Computed values

With r2SCAN, we obtain for Co₆Nb₅Ta₂ [#166] a Co–Co nearest-neighbor distance of 2.42 Å, a first-neighbor distance r(Nb–Co) of 2.53 Å, a Nb–Nb nearest-neighbor distance of 2.57 Å and a first-neighbor distance r(Ta–Co) of 2.69 Å.

Calculations on Bi₂In₃Sr₂ [#12] with r2SCAN+rVV10 yield a Sr 4d contribution to N(EF) in states per eV per Sr atom of 0.28, an In 5s contribution to N(EF) in states per eV per In atom of 0.12, an In 5p contribution to N(EF) in states per eV per In atom of 0.36, a Bi 6s contribution to N(EF) in states per eV per Bi atom of 0.045 and a Bi 6p contribution to N(EF) in states per eV per Bi atom of 0.32.

With r2SCAN, we obtain for Au₃C₃Ta₄V₂ [#15] a DOS at EF with SOC of 0.60 per eV per atom.

With r2SCAN+rVV10, we obtain for GeHgK₂Te₄ [#121] a first-neighbor distance r(Ge–Te) of 2.62 Å, a first-neighbor distance r(Hg–Te) of 2.87 Å and a first-neighbor distance r(K–Te) of 3.54 Å.